Simulation summary

HSE06 with r2SCAN's spin-orbit shift gives 1L-GaSe/1L-W0.25Mo0.75Se2 a calculated Eg(Mo0.75W0.25Se2) of 1.78 eV and a calculated Eg(GaSe) of 2.98 eV. HSE06 with r2SCAN's spin-orbit shift predicts that 1L-MoS2/1L-BiOBr has a calculated Eg(BiOBr) of 3.08 eV and a calculated Eg(MoS2) of 2.07 eV. HSE06 with r2SCAN's spin-orbit shift gives 1L-LaOBr/1L-PtSeTe a calculated Eg(PtSeTe) of 1.13 eV and a calculated Eg(LaOBr) of 5.54 eV. HSE06 with r2SCAN's spin-orbit shift predicts that 1L-HgI2/1L-Cu2WS4 has a calculated Eg(Cu2WS4) of 2.48 eV and a calculated Eg(HgI2) of 2.56 eV. HSE06 with r2SCAN's spin-orbit shift gives 1L-AlOCl/1L-ZrS2 a calculated Eg(ZrS2) of 1.98 eV and a calculated Eg(AlOCl) of 7.51 eV. HSE06 with r2SCAN's spin-orbit shift gives 1L-Sb2Te3/1L-BiOBr a calculated Eg(BiOBr) of 3.08 eV and a calculated Eg(Sb2Te3) of 0.718 eV. HSE06 with r2SCAN's spin-orbit shift gives 1L-ZrSe2/1L-PtSTe (remark: unreliable, as it has next to no gap) a calculated Eg(PtSTe) of 1.23 eV and a calculated Eg(ZrSe2) of 1.08 eV. HSE06 with r2SCAN's spin-orbit shift predicts that 1L-GaSe/1L-BiBrTe has a calculated Eg(BiBrTe) of 1.41 eV and a calculated Eg(GaSe) of 2.98 eV. HSE06 with r2SCAN's spin-orbit shift predicts that BiOCl on HgI2 has a calculated Eg(HgI2) of 2.56 eV and a calculated Eg(BiOCl) of 3.51 eV. HSE06 with r2SCAN's spin-orbit shift gives 1L-SnSb2Te4/1L-Sb2Te3 a calculated Eg(Sb2Te3) of 0.718 eV and a calculated Eg(SnSb2Te4) of 0.585 eV. HSE06 with r2SCAN's spin-orbit shift predicts that 1L-In2Se3-tet/1L-WSi2N4 has a calculated Eg(WSi2N4) of 2.73 eV and a calculated Eg(In2Se3-tet) of 1.50 eV. HSE06 with r2SCAN's spin-orbit shift gives 1L-PtSeTe/1L-SnSe2 (remark: unreliable, as it has next to no gap) a calculated Eg(SnSe2) of 1.45 eV and a calculated Eg(PtSeTe) of 1.13 eV. HSE06 with r2SCAN's spin-orbit shift gives 1L-PbFI/1L-In2Se3-oct a calculated Eg(In2Se3-oct) of 1.50 eV and a calculated Eg(PbFI) of 2.77 eV. HSE06 with r2SCAN's spin-orbit shift gives 1L-phosphorene/1L-In2Se3-tet a calculated Eg(In2Se3-tet) of 1.50 eV and a calculated Eg(phosphorene) of 1.55 eV. HSE06 with r2SCAN's spin-orbit shift gives 1L-PtTeSe/1L-MoSe2 a calculated Eg(MoSe2) of 1.79 eV and a calculated Eg(PtTeSe) of 1.13 eV. HSE06 with r2SCAN's spin-orbit shift gives 1L-HfS2/1L-PbI2 a calculated Eg(PbI2) of 2.54 eV and a calculated Eg(HfS2) of 2.01 eV. HSE06 with r2SCAN's spin-orbit shift predicts that 1L-MgAl2Se4/1L-MoSeS has a calculated Eg(MoSeS) of 1.94 eV and a calculated Eg(MgAl2Se4) of 2.10 eV. HSE06 with r2SCAN's spin-orbit shift predicts that 1L-SnSe2/1L-ZrS3 has a calculated Eg(ZrS3) of 2.01 eV and a calculated Eg(SnSe2) of 1.45 eV. HSE06 with r2SCAN's spin-orbit shift gives InOBr on BiTeI a calculated Eg(BiTeI) of 1.17 eV and a calculated Eg(InOBr) of 3.65 eV. HSE06 with r2SCAN's spin-orbit shift gives 1L-WSeS/1L-W0.5Mo0.5Se2 a calculated Eg(Mo0.5W0.5Se2) of 1.76 eV and a calculated Eg(WSeS) of 1.90 eV. HSE06 with r2SCAN's spin-orbit shift gives 1L-InOBr/1L-GaGeTe a calculated Eg(GaGeTe) of 1.58 eV and a calculated Eg(InOBr) of 3.65 eV. HSE06 with r2SCAN's spin-orbit shift predicts that WSe2 on MoSe2 has a calculated Eg(MoSe2) of 1.79 eV and a calculated Eg(WSe2) of 1.72 eV. HSE06 with r2SCAN's spin-orbit shift gives 1L-W0.75Mo0.25Te2/1L-PtSTe a calculated Eg(PtSTe) of 1.23 eV and a calculated Eg(Mo0.25W0.75Te2) of 1.22 eV. HSE06 with r2SCAN's spin-orbit shift predicts that 1L-HfNBr/1L-ZrNCl has a calculated Eg(ZrNCl) of 2.88 eV and a calculated Eg(HfNBr) of 2.97 eV. HSE06 with r2SCAN's spin-orbit shift gives 1L-YOI/1L-PbI2 a calculated Eg(PbI2) of 2.54 eV and a calculated Eg(YOI) of 4.44 eV. HSE06 with r2SCAN's spin-orbit shift predicts that 1L-W0.75Mo0.25Se2/1L-PtSeS has a calculated Eg(PtSeS) of 2.11 eV and a calculated Eg(Mo0.25W0.75Se2) of 1.74 eV. HSE06 with r2SCAN's spin-orbit shift gives 1L-W0.75Mo0.25Te2/1L-PtTe2 a calculated Eg(PtTe2) of 0.646 eV and a calculated Eg(Mo0.25W0.75Te2) of 1.22 eV. HSE06 with r2SCAN's spin-orbit shift predicts that CdBr2 on In2Se3-down has a calculated Eg(In2Se3-down) of 1.50 eV and a calculated Eg(CdBr2) of 4.38 eV. HSE06 with r2SCAN's spin-orbit shift gives 1L-LaOI/1L-ZrSeS a calculated Eg(ZrSeS) of 1.38 eV and a calculated Eg(LaOI) of 4.50 eV. HSE06 with r2SCAN's spin-orbit shift predicts that 1L-PbFI/1L-SnS2 has a calculated Eg(SnS2) of 2.46 eV and a calculated Eg(PbFI) of 2.77 eV. HSE06 with r2SCAN's spin-orbit shift predicts that CaFI on ZrS2 has a calculated Eg(ZrS2) of 1.98 eV and a calculated Eg(CaFI) of 5.25 eV. HSE06 with r2SCAN's spin-orbit shift predicts that 1L-BN/1L-ZnPS3 has a calculated Eg(ZnPS3) of 3.43 eV and a calculated Eg(BN) of 5.65 eV.